Simulation summary

optB88-vdW predicts that PbBiRu [Fdd2] (remark: doubtful: it includes the strain energy of another functional's geometry) has an energy of mixing ΔE_mix (reference states: RuBi2 and RuPb2, both in space group Pnnm) of 42.92 meV/atom.